Simulation summary

- CuC₄N₂H₄Cl₂, freestanding sheet: SCAN+rVV10 electron affinity 4.53 eV
- ZrTi6Sn4 (space group R-3m), neutral Sn interstitial, 33-atom cell, from the pure elements: DFT-r2SCAN formation energy 3.43 eV
- SrCaAg (space group C2/m): DFT-PBEsol density of states within about 0.2 eV of the Fermi level 0.710 states/eV per atom, shear modulus (Hill average) 11.10 GPa, Young's modulus (Hill average) 28.82 GPa, Poisson's ratio (Hill average) 0.298, longitudinal speed of sound in a polycrystal 3.151 km/s, transverse speed of sound in a polycrystal 1.690 km/s
- Cu3AgO4 (space group Pmmm): OFR2 volume 11.5 Å³ per atom